{"compound": "K4Na4Si3GeAs8", "space_group": "C2", "method": "TPSS", "remark": "doubtful: it includes the strain energy of another functional's geometry", "energy relative to the composition-weighted average of KNaGeAs2 and KNaSiAs2 in their Ima2 forms [meV/atom]": 0.607}